According to r²SCAN ΔSCF on r²SCAN+rVV10 geometries, a C atom (in C9H16HfN2; bonded to 3 H and N; one of 3 alike) of the adsorbed product of the step O-Hf(C5H5)(NMe2)2* + O → O-Hf(C5H5)(NMe2)(NMeCH2)* + OH (earlier: HfCp(NMe2)3 binds at O-H and loses NMe2 as HNMe2) on HfO<sub>2</sub>(-111) (monoclinic, hydroxylated, 2.3 terminal OH nm⁻² + 2.3 bridging OH nm⁻²) (0.76 nm⁻² coverage) (remark: its lab check passed, but had no case like this; the product may have lower forms) has a core-level C 1s binding energy (from the vacuum level of the adsorbate-free surface, calibrated to one measured line) of 290.30 eV.

At the PBEsol ΔSCF on r²SCAN+rVV10 geometries level, a C atom (in C6H5CoO; bonded to O and Co, and to Ti of the surface) of the adsorbed product of the step CoCp(CO)2 → Co(C5H5)(CO)* + CO* on bare TiN(100) (coverage 0.86 per nm²) (remark: its lab check passed, but had no case like this; the product may have lower forms) shows a core-level C 1s binding energy (from the Fermi level, calibrated to one measured line) of 285.53 eV.

At the r²SCAN ΔSCF on r²SCAN+rVV10 geometries level, a C atom (bonded to H, 2 C and Ru; one of 10 alike) of intact adsorbed RuCp2 on bare amorphous Al2O3 (coverage 0.90 per nm²) (remark: its lab check passed, but had no case like this; one small patch, and a learned potential made the glass; a bond of the surface opens) shows a core-level C 1s binding energy (from the vacuum level of the adsorbate-free surface, calibrated to one measured line) of 291.86 eV.

According to r²SCAN ΔSCF on r²SCAN+rVV10 geometries, a C atom (bonded to H and 2 C, and to 2 Mo of the surface; one of 2 alike) of intact adsorbed (benzene)(1,3-cyclohexadiene)ruthenium on pristine molybdenum (110) substrate (0.89 nm⁻² coverage) (remark: its lab check passed, but had no case like this; partly dissociated, with a bond stretched by over 18%) has a core-level C 1s binding energy (from the Fermi level, calibrated to one measured line) of 284.32 eV.

At the HSE06 ΔSCF on r²SCAN+rVV10 geometries level, a C atom (bonded to 3 H and C) of intact adsorbed EtSH on fluorinated wurtzite-phase ZnO(10-10) carrying 11.9 F/nm² (0.75 nm⁻² coverage) (remark: its lab check passed, but had no case like this; the surface is metastable, as it has a lower form; a bond of the surface opens) shows a core-level C 1s binding energy (from the vacuum level of the adsorbate-free surface, calibrated to one measured line) of 291.53 eV.

At the r²SCAN ΔSCF on r²SCAN+rVV10 geometries level, a C atom (bonded to O and 2 C, and to Ir of the surface; C-O 1.40 Å, C-C 1.44 to 1.50 Å, C-surface Ir 2.19 Å) of intact adsorbed Ir(acac)3 on pristine iridium (111) substrate (0.63 nm⁻² coverage) (remark: its lab check passed, but had no case like this) shows a core-level C 1s binding energy (from the Fermi level, calibrated to one measured line) of 285.72 eV.

According to HSE06 ΔSCF on r²SCAN+rVV10 geometries, a C atom (in a molecule with no bond to the surface; bonded to 3 H and C; one of 8 alike) of intact adsorbed Hf(NEt2)4 on α-cristobalite SiO<sub>2</sub>(101) surface with 2.4 OSi(CH3)3 and 2.4 OH groups per nm² (0.61 nm⁻² coverage) (remark: its lab check passed, but had no case like this; one of several forms of this termination) has a core-level C 1s binding energy (from the vacuum level of the adsorbate-free surface, calibrated to one measured line) of 289.40 eV.

According to PBEsol ΔSCF on r²SCAN+rVV10 geometries, a C atom (in C5H7O2; bonded to H and 2 C) of reacted acetylacetone (enol) (split into C5H7O2 (on Ga) and H (on O)) on OH-terminated β-Ga<sub>2</sub>O<sub>3</sub>(010) with 5.8 terminal and 5.8 bridging hydroxyls per nm² (0.73 nm⁻² coverage) (remark: its lab check passed, but had no case like this; other products may be lower) has a core-level C 1s binding energy (from the vacuum level of the adsorbate-free surface, calibrated to one measured line) of 289.48 eV.

According to PBEsol ΔSCF on r²SCAN+rVV10 geometries, a C atom (bonded to H and 2 C, and to Ga of the surface) of intact adsorbed Pt(MeCp)Me3 on bare, unpassivated (10-10) GaN (1.01 nm⁻² coverage) (remark: its lab check passed, but had no case like this; partly dissociated, with a bond stretched by over 18%; at best metastable, as a reacted form is lower) has a core-level C 1s binding energy (from the vacuum level of the adsorbate-free surface, calibrated to one measured line) of 289.14 eV.

According to r²SCAN ΔSCF on r²SCAN+rVV10 geometries, a C atom (in C2H5; bonded to 2 H and C, and to Ge of the surface) of reacted ZnEt2 (split into C2H5ClZn (with Cl from the slab, on Cl) and C2H5 (on Ge)) on Cl/Si<sub>0.5</sub>Ge<sub>0.5</sub>(100)-(2×1) with two Cl per dimer, one on each atom (0.82 nm⁻² coverage) (remark: its lab check passed, but had no case like this; one random arrangement of the alloy; other products may be lower) has a core-level C 1s binding energy (from the vacuum level of the adsorbate-free surface, calibrated to one measured line) of 289.48 eV.

According to PBEsol ΔSCF on r²SCAN+rVV10 geometries, a C atom (in C2H6In; bonded to 3 H and In; one of 2 alike) of the adsorbed product of the step InMe3 → InMe2* + Me* on W(110) with one threefold-site O atom per two top-layer W atoms (2×1 periodicity) (0.88 nm⁻² coverage) (remark: its lab check passed, but had no case like this; the product may have lower forms) has a core-level C 1s binding energy (from the Fermi level, calibrated to one measured line) of 283.26 eV.

According to r²SCAN ΔSCF on r²SCAN+rVV10 geometries, a C atom (bonded to 3 H and C; one of 4 alike) of intact adsorbed Hf(NEtMe)4 on pristine aluminum (111) substrate (0.69 nm⁻² coverage) (remark: its lab check passed, but had no case like this; the hole is probably overscreened in this small cell; a charge-transfer final state, so the main line may lie higher) has a core-level C 1s binding energy (from the Fermi level, calibrated to one measured line) of 285.60 eV.

At the r²SCAN ΔSCF on r²SCAN+rVV10 geometries level, a C atom (in CH3; bonded to 3 H, and to 3 Cu of the surface) of the adsorbed product of the step AlMe3 → AlMe2* + Me* on pristine copper (111) substrate (1.14 nm⁻² coverage) (remark: its lab check passed, but had no case like this; the product may have lower forms) shows a core-level C 1s binding energy (from the Fermi level, calibrated to one measured line) of 283.60 eV.

At the r²SCAN ΔSCF on r²SCAN+rVV10 geometries level, a C atom (in C9H24HfN3; bonded to 2 H, N and C; one of 3 alike) of the adsorbed product of the step O-H* + Hf(NEtMe)4 → O-Hf(NEtMe)3* + HNEtMe on hydroxylated hexagonal La<sub>2</sub>O<sub>3</sub>(0001) (10.0 OH/nm²) (0.83 nm⁻² coverage) (remark: its lab check passed, but had no case like this; one of several forms of this termination; the surface is metastable, as it has a lower form; the product may have lower forms; a little less sure, as it converged slowly) shows a core-level C 1s binding energy (from the vacuum level of the adsorbate-free surface, calibrated to one measured line) of 289.41 eV.

According to PBEsol ΔSCF on r²SCAN+rVV10 geometries, a C atom (in C9H17N2Zr; bonded to H, 2 C and Zr; one of 5 alike) of reacted ZrCp(NMe2)3 (split into C9H17N2Zr (on Si and Ti) and C2H6N (on Ti)) on bare (001) surface of C54-TiSi<sub>2</sub> (0.64 nm⁻² coverage) (remark: its lab check passed, but had no case like this; the thin slab distorts; the surface is metastable, as it has a lower form; other products may be lower; a charge-transfer final state, so the main line may lie higher) has a core-level C 1s binding energy (from the Fermi level, calibrated to one measured line) of 284.94 eV.

At the r²SCAN ΔSCF level, a C atom (bonded to 6 Ti at 2.08 to 2.13 Å; 3.0 Å from the defect's centre; 2.0 Å into the electrode from the electrode's outer plane) at interstitial O (4.0 Å into the electrode from the electrode's outer plane) in a stack of Ti<sub>3</sub>AlC(001)–amorphous HfO<sub>2</sub>–Ti<sub>3</sub>AlC(001) junction (remark: atoms' shifts narrowly missed their lab check; one small model of the interface; the stack's own moments are left out) shows a core-level C 1s binding energy (from the Fermi level, calibrated to one measured line) of 282.16 eV and a core-level C 1s binding-energy shift (relative to the mean line inside the electrode without the defect) of 0.06 eV.

At the r²SCAN ΔSCF on r²SCAN+rVV10 geometries level, a C atom (bonded to H and 2 C, and to Rh of the surface; one of 3 alike) of intact adsorbed Pt(MeCp)Me3 on pristine rhodium (111) substrate (1.01 nm⁻² coverage) (remark: its lab check passed, but had no case like this; partly dissociated, with a bond stretched by over 18%) shows a core-level C 1s binding energy (from the Fermi level, calibrated to one measured line) of 283.74 eV.

At the PBEsol ΔSCF on r²SCAN+rVV10 geometries level, a C atom (bonded to 3 H and C; one of 2 alike) of intact adsorbed acetone on amorphous Si<sub>2</sub>N<sub>2</sub>O slab with 1.7 NH<sub>2</sub>/nm², 3.4 OH/nm² and 3.4 NH/nm² on its surface (0.85 nm⁻² coverage) (remark: its lab check passed, but had no case like this; one small patch, and a learned potential made the glass; the surface is metastable, as it has a lower form) shows a core-level C 1s binding energy (from the vacuum level of the adsorbate-free surface, calibrated to one measured line) of 289.87 eV.

At the PBEsol ΔSCF on r²SCAN+rVV10 geometries level, a C atom (bonded to 3 H and N; one of 2 alike) of intact adsorbed SiMe3(NMe2) on bare Cu2O(111) (coverage 0.81 per nm²) (remark: its lab check passed, but had no case like this; another termination may be more stable; the surface is metastable, as it has a lower form) shows a core-level C 1s binding energy (from the vacuum level of the adsorbate-free surface, calibrated to one measured line) of 290.89 eV.

According to r²SCAN ΔSCF on r²SCAN+rVV10 geometries, a C atom (in C2H6Ga; bonded to 3 H and Ga; one of 2 alike) of reacted GaMe3 (split into C2H6Ga (on C) and CH3 (on Si)) on 4H-SiC (11-20), clean (0.93 nm⁻² coverage) (remark: its lab check passed, but had no case like this; other products may be lower) has a core-level C 1s binding energy (from the vacuum level of the adsorbate-free surface, calibrated to one measured line) of 289.00 eV, a core-level C 1s binding-energy shift (relative to the substrate's own line) of 1.19 eV, an initial-state part of the C 1s shift (relative to the substrate's own line) of 0.20 eV and a final-state (screening) part of the C 1s shift (relative to the substrate's own line) of 0.99 eV.

At the r²SCAN ΔSCF on r²SCAN+rVV10 geometries level, a C atom (in a molecule with no bond to the surface; bonded to 2 H and 2 C) of intact adsorbed Si(nPr)(OMe)3 on β-Si3N4(0001) with 6.0 NH2 and 6.0 NH per nm² (coverage 0.67 per nm²) (remark: its lab check passed, but had no case like this) shows a core-level C 1s binding energy (from the vacuum level of the adsorbate-free surface, calibrated to one measured line) of 289.77 eV.

At the HSE06 ΔSCF on r²SCAN+rVV10 geometries level, a C atom (in C4H12N2Sn; bonded to 3 H and N; C-N 1.47 Å; one of 2 alike) of reacted Sn(NMe2)4 (split into C4H12N2Sn (on Al and N), C2H6N (on Al and N) and C2H6N (on Al)) on bare, unpassivated (10-10) AlN (0.59 nm⁻² coverage) (remark: its lab check passed, but had no case like this; other products may be lower) shows a core-level C 1s binding energy (from the vacuum level of the adsorbate-free surface, calibrated to one measured line) of 290.28 eV.

At the HSE06 ΔSCF on r²SCAN+rVV10 geometries level, a C atom (bonded to 3 H and C; 1.9 Å above the adsorbate-free surface's top heavy atom; one of 2 alike) of intact adsorbed AlEt3 on ZrO<sub>2</sub>(-111) (monoclinic, clean surface) (0.75 nm⁻² coverage) (remark: its lab check passed, but had no case like this) shows a core-level C 1s binding energy (from the vacuum level of the adsorbate-free surface, calibrated to one measured line) of 289.63 eV.

At the PBEsol ΔSCF on r²SCAN+rVV10 geometries level, a C atom (bonded to N and 3 C; one of 2 alike) of intact adsorbed SiH2(NHtBu)2 on pristine ruthenium (0001) substrate (0.63 nm⁻² coverage) (remark: its lab check passed, but had no case like this; at best metastable, as a reacted form is lower) shows a core-level C 1s binding energy (from the Fermi level, calibrated to one measured line) of 285.79 eV.

At the r²SCAN ΔSCF on r²SCAN+rVV10 geometries level, a C atom (bonded to 3 H and N; one of 8 alike) of intact adsorbed Zr(NMe2)4 on bare, unpassivated (100) MgO (0.71 nm⁻² coverage) (remark: its lab check passed, but had no case like this) shows a core-level C 1s binding energy (from the vacuum level of the adsorbate-free surface, calibrated to one measured line) of 290.06 eV.

According to r²SCAN ΔSCF on r²SCAN+rVV10 geometries, a C atom (in C5H12AlO; bonded to 2 H and Al, and to 3 Ta of the surface) of reacted AlMe2(OiPr) (split into C5H12AlO (on Ta) and H (on Ta)) on pristine tantalum (110) substrate (0.81 nm⁻² coverage) (remark: its lab check passed, but had no case like this; other products may be lower) has a core-level C 1s binding energy (from the Fermi level, calibrated to one measured line) of 283.33 eV.

At the r²SCAN ΔSCF on r²SCAN+rVV10 geometries level, a C atom (in C2H6N; bonded to 3 H and N; one of 2 alike) of the adsorbed product of the step Ti(NMe2)4 → Ti(NMe2)3* + NMe2* on pristine p(2×2)-reconstructed Si(100) with buckled dimers (0.85 nm⁻² coverage) (remark: its lab check passed, but had no case like this; the product may have lower forms) shows a core-level C 1s binding energy (from the vacuum level of the adsorbate-free surface, calibrated to one measured line) of 290.56 eV.

At the PBEsol ΔSCF on r²SCAN+rVV10 geometries level, a C atom (bonded to H and 2 C, and to Ta of the surface; C-C 1.38 to 1.46 Å, C-surface Ta 2.74 Å; one of 2 alike) of intact adsorbed CoCp2 on bare cubic TaN(100), distorted (coverage 0.65 per nm²) (remark: its lab check passed, but had no case like this; the thin slab distorts; the surface is metastable, as it has a lower form; partly dissociated, with a bond stretched by over 18%; the slab is probably too thin, so it may be 0.4 eV off) shows a core-level C 1s binding energy (from the Fermi level, calibrated to one measured line) of 284.53 eV.

According to RPBE ΔSCF on r²SCAN+rVV10 geometries, a C atom (bonded to 3 H and Pt; one of 3 alike) of intact adsorbed Pt(MeCp)Me3 on pristine cobalt (0001) substrate (1.19 nm⁻² coverage) (remark: its lab check passed, but had no case like this; at best metastable, as a reacted form is lower; the hole is probably overscreened in this small cell; a charge-transfer final state, so the main line may lie higher) has a core-level C 1s binding energy (from the Fermi level, calibrated to one measured line) of 284.29 eV.

According to PBEsol ΔSCF on r²SCAN+rVV10 geometries, a C atom (in C5MoO5; bonded to O and Mo) of reacted Mo(CO)6 (split into C5MoO5 (on Pd) and CO (on Pd)) on bare Pd(111) (coverage 0.95 per nm²) (remark: its lab check passed, but had no case like this; other products may be lower; a charge-transfer final state, so the main line may lie higher) has a core-level C 1s binding energy (from the Fermi level, calibrated to one measured line) of 285.60 eV.

At the r²SCAN ΔSCF on r²SCAN+rVV10 geometries level, a C atom (in CH4GaO; bonded to 3 H and Ga) of the adsorbed product of the step O-GaMe2* + H2O → O-GaMe(OH)* + CH4 (earlier: GaMe3 binds at O-H and loses Me as CH4) on hydroxylated rutile SnO<sub>2</sub>(110) with terminal OH groups at 4.7 per nm² and bridging OH groups at 4.7 per nm² (0.78 nm⁻² coverage) (remark: its lab check passed, but had no case like this; the product may have lower forms) shows a core-level C 1s binding energy (from the vacuum level of the adsorbate-free surface, calibrated to one measured line) of 289.34 eV.

At the r²SCAN ΔSCF on r²SCAN+rVV10 geometries level, a C atom (bonded to 3 H and C; one of 2 alike) of intact adsorbed iPrOH on bare, unpassivated (110) GaAs (0.74 nm⁻² coverage) (remark: its lab check passed, but had no case like this) shows a core-level C 1s binding energy (from the vacuum level of the adsorbate-free surface, calibrated to one measured line) of 290.24 eV.